Calculations on FeIr5 in Cm with r²SCAN yield a density of states at the Fermi level with spin-orbit coupling of 0.91 per eV per atom and an E_coh (SOC) of 6.13 eV per atom.
With r²SCAN, we obtain for Au6 Ga3 Sr2 in R3̄c a density of states at the Fermi level with spin-orbit coupling of 0.29 per eV per atom.
With r2SCAN+rVV10, we obtain for Ge2 La6 Sb1 Se3 in C2/m a density of states at the Fermi level with spin-orbit coupling of 0.22 per eV per atom.
With r²SCAN, we obtain for Au3 La2 Pd1 Sn4 in P4̄m2 a density of states at the Fermi level with spin-orbit coupling of 0.43 per eV per atom.
Calculations on Ba1 In2 Pt1 Zn1 in P4/nmm with r²SCAN yield a density of states at the Fermi level with spin-orbit coupling of 0.58 per eV per atom.
With r²SCAN, we obtain for Cu1 Hf1 Pd1 Si2 in I4̄m2 a density of states at the Fermi level with spin-orbit coupling of 0.26 per eV per atom.
With r²SCAN, we obtain for Au1 In1 Pt2 in P4/mmm a density of states at the Fermi level with spin-orbit coupling of 0.23 per eV per atom.
With r²SCAN, we obtain for Co1 Ir1 Si1 in Pnma a density of states at the Fermi level with spin-orbit coupling of 0.47 per eV per atom and an E_coh (SOC) of 5.67 eV per atom.
With r²SCAN, we obtain for Hf8FeCo2 in C2/m a density of states at the Fermi level with spin-orbit coupling of 0.62 per eV per atom and an E_coh (SOC) of 5.72 eV per atom.
Calculations on Ir1 Sr1 in P6₃/mmc with r2SCAN+rVV10 yield a density of states at the Fermi level with spin-orbit coupling of 0.76 per eV per atom.
Calculations on Au3 Ge4 Pt1 Sr2 in P4̄m2 with r²SCAN yield a density of states at the Fermi level with spin-orbit coupling of 0.45 per eV per atom.
Calculations on Bi3 S1 Zr5 in P6₃/mcm with r²SCAN yield a density of states at the Fermi level with spin-orbit coupling of 0.46 per eV per atom.